First-principles data

Crystal & Space group & System & Method & Remark & Result \\
\hline
tetragonal CaSnO$_2$S & P4mm, tetragonal & (100) face, SnOS termination above CaO, from the bulk band edges & HSE06 & - & ionisation energy 7.23 eV \\
double perovskite Ba$_2$DySbO$_6$ & - & substitutional Zr impurity at the Dy site & r2SCAN with HSE06 band edges & - & unpaired electron count excluding 4f shells at charge +1 0.00; unpaired electron count excluding 4f shells at charge 0 1; unpaired electron count excluding 4f shells at charge -1 0.00 \\
orthorhombic Ba$_4$PtTi$_2$O$_{10}$ & Cmce, orthorhombic & vacant Pt site & r2SCAN with HSE06 band edges & further charges may be stable & PL FWHM (300 K, electron capture, initial charge -3) 0.59 eV \\
monoclinic InSbSe & Pm, monoclinic & substitutional Cl impurity at the Se site, site 1b at 0.08 0.5 0.81, in the growth that favours it most & r2SCAN+rVV10 with HSE06 band edges & - & formation energy with the Fermi level at midgap 0.84 eV \\
Tb4PtGa12 & Im-3m & (100) surface, ending in PtGa8 over Ga & r2SCAN & - & work function 4.16 eV \\
alpha-germanium telluride & - & interstitial Pt atom, in the growth that favours it most & r2SCAN+rVV10 with HSE06 band edges & further charges may be stable & formation energy with the Fermi level at midgap 2.12 eV \\
monoclinic BaSnO$_2$ & P2$_1$/c, monoclinic & (100) face, Sn termination above O & r2SCAN & - & surface energy γ 0.96 J/m^2 \\
trigonal Y$_3$SeBr$_4$Cl$_3$ & P3m1, trigonal & - & r2SCAN+rVV10 & - & V/N 31.8 Å³ per atom \\
C15 ZrZn$_2$ & - & (100) face, a half layer of Zn termination above Zr & r2SCAN & - & half the trace of the surface stress tensor (tensile positive) 1.5 N/m \\
orthorhombic LaZr$_2$F$_{11}$ & Ibam, orthorhombic & (100) face, 2 F termination above ZrF & r2SCAN & - & surface energy γ 0.62 J/m^2 \\
breithauptite (nickel antimonide) & - & (10$\bar{1}$1) face, Ni termination above Sb & r2SCAN & - & work function 4.39 eV \\
hexagonal Zr$_6$InSn & P$\bar{6}$m2, hexagonal & (10$\bar{1}$0) face, ZrSn termination above 2 Zr & r2SCAN & - & work function 3.93 eV \\
NaPr2OsO6 & P21/c & (001) surface, ending in half a plane of Pr over O, from the bulk band edges & r2SCAN & 4f levels left out & electron affinity χ 1.30 eV \\
hexagonal PrAgPb & P6$_3$mc, hexagonal & (10$\bar{1}$0) face, a half layer of Pr termination above AgPb & r2SCAN & - & half the trace of the surface stress tensor (tensile positive) -0.5 N/m \\
orthorhombic HgGeSe & Pmn2$_1$, orthorhombic & (010) face, Hg termination above Ge, from the bulk band edges & r2SCAN+rVV10 & - & ionisation energy 4.68 eV \\
trigonal cadmium iodide (CdI$_2$) & P3m1, trigonal & - & r2SCAN+rVV10 & - & calculated monolayer band gap 2.91 eV; calculated monolayer direct band gap 3.13 eV; calculated monolayer band gap with spin-orbit coupling 2.60 eV \\
hexagonal Ba$_3$Ir(CN)$_3$ & P6$_3$/m, hexagonal & (11$\bar{2}$0) face, N (out of BaN) termination above Ba, N, C, Ba (out of BaN) and BaCN, from the bulk band edges & HSE06 & - & electron affinity χ 1.10 eV \\
monoclinic Al(OH)$_2$Br·2H$_2$O & C2/c, monoclinic & (100) face, a half layer of H termination above a half layer of H and O, from the bulk band edges & r2SCAN+rVV10 & - & electron affinity χ 1.12 eV \\
orthorhombic CaY$_2$O$_4$ & Cmcm, orthorhombic & vacant O site, site 4c at 0 0.47 0.25 & HSE06 & further charges may be stable & trap level E$_t$ − E$_v$ (2+/+) 3.06 eV; trap depth E$_c$ − E$_t$ (2+/+) 1.66 eV; trap level E$_t$ − E$_v$ (+/0) 4.34 eV; trap depth E$_c$ − E$_t$ (+/0) 0.38 eV \\
rutile (titanium dioxide) & - & pair made of an interstitial H atom and a substitutional Ga impurity at the Ti site & HSE06 & sensitive to the host's soft mode & trap level E$_t$ − E$_v$ (0/-) 3.16 eV; trap depth E$_c$ − E$_t$ (0/-) 0.22 eV \\
c-silicon & - & pair made of an interstitial O atom and a substitutional Al atom & HSE06 & - & μ$_{spin}$(q = +1) 0 μB; μ$_{spin}$(q = -1) 0 μB \\
orthorhombic YAu$_3$ & Pmmn, orthorhombic & (100) face, YAu$_3$ termination above YAu$_3$ & r2SCAN & - & surface energy γ 1.02 J/m^2 \\
trigonal CaZn$_2$P$_2$ & P$\bar{3}$m1, trigonal & (10$\bar{1}$2) face, a half layer of Ca termination above Zn, from the bulk band edges & HSE06 & - & electron affinity χ 2.08 eV \\
rhombohedral Er$_2$Rh$_3$Si & R$\bar{3}$m, rhombohedral & (0001) face, a half layer of Si termination above Er & r2SCAN & - & work function 3.06 eV \\